bare germanium (001) wafer surface, 2×1 reconstructed, reaction SbH3(g) → SbH2* + H* (dissociative adsorption) at the two atoms of one dimer (bare Ge and bare Ge), periodic surface cell, 2.56 nm²
functional: r²SCAN+rVV10
change in activation energy on including ZPE, with the adsorbed state as the initial state: -0.07 eV
ΔZPE of the transition state relative to the separated reactants: -0.02 eV
ZPE(adsorbed state before reaction) − ZPE(separated reactants): 0.05 eV
ZPE contribution to the overall reaction energy, from the separated reactants to the product: 0.06 eV

clean Pt(111), reaction Me* → CH2* + H* (ligand's decomposition on a metal; following CH4 → Me* + H), periodic surface cell, 1.07 nm²
functional: r²SCAN+rVV10
remark: its electronic state is in doubt
ZPE correction to the barrier: -0.12 eV
zero-point vibrational energy (ZPVE) correction to the reaction energy: -0.14 eV

α-cristobalite SiO2(101) with 4.9 single silanols per nm², reaction O-WF5* + H2S → O-WF4(SH)* + HF (co-reactant's ligand exchange; following O-H* + WF6 → O-WF5* + HF; the grafted W is bonded to one O of the surface), 1.63 nm² cell
functional: r²SCAN+rVV10
change in zero-point energy from the adsorbed initial state to the transition state: 0.01 eV
zero-point energy of the transition state relative to that of the isolated reactants: 0.07 eV
change in zero-point energy upon adsorption, before any reaction: 0.06 eV
ΔZPE (separated reactants → separated products): 0.03 eV

H-saturated Si(100)-2×1 (two H per dimer, one on each Si), reaction Si-H* + WCl5 → Si-WCl4* + HCl (ligand exchange on a hydrogen-ended surface), slab area 1.18 nm² per cell
functional: r²SCAN+rVV10
change in zero-point energy from the adsorbed initial state to the transition state: -0.08 eV
zero-point energy of the transition state relative to that of the isolated reactants: -0.06 eV
change in zero-point energy upon adsorption, before any reaction: 0.02 eV
ΔZPE (separated reactants → separated products): -0.04 eV

a-Si₃N₄ slab carrying 4.3 F and 4.3 NH per nm² of surface, etch step (*N)2(*NH)SiF + H2O(g) → (*N)2SiF(OH)···*NH2 (H2O adding across the Si-N back bond (to *NH)), at the Si initially bonded to F (1.59 Å) and three N (1.69, 1.80 and 1.84 Å), 1.16 nm² cell
functional: r²SCAN+rVV10
remark: one patch of a glass that a learned potential made; one site of one small amorphous model; the surface is metastable, as it has a lower form
ΔE_ZPE, adsorbed reactant to TS: -0.07 eV
ZPE(TS) − ZPE(separated reactants): 0.03 eV
ΔE_ZPE of adsorption into the pre-reaction state: 0.1 eV

otherwise pristine InAs(001)-(2×4)β2, reaction PH3(g) + Cl* → PH2* + HCl(g) (exchange with a surface group; the molecule's H atom bonds to the surface group's Cl atom, and the rest of the molecule stays on the surface) at a surface In atom at the trench's edge, As-H at a neighbouring site, 2.96 nm² periodic surface cell
functional: r²SCAN+rVV10
remark: the saddle may be that of another motion
change in activation energy on including ZPE, with the adsorbed state as the initial state: -0.08 eV
ΔZPE of the transition state relative to the separated reactants: -0.01 eV

wurtzite-phase ZnO(0001) ALD starting surface with 5.6 bridging hydroxyls (OH) per nm², reaction O-H* + InMe2(dmp) → O-InMe(dmp)* + CH4 (first ligand exchange; dmp = 3-dimethylaminopropyl), periodic surface cell, 1.08 nm²
functional: r²SCAN+rVV10
remark: the polar slab has an unscreened field
zero-point correction to the reaction barrier measured from an intermediate state: -0.14 eV
ΔZPE of the transition state relative to the separated reactants: -0.09 eV
ZPE(adsorbed state before reaction) − ZPE(separated reactants): 0.02 eV
ΔZPE of reaction (separated reactants → separated products): -0.02 eV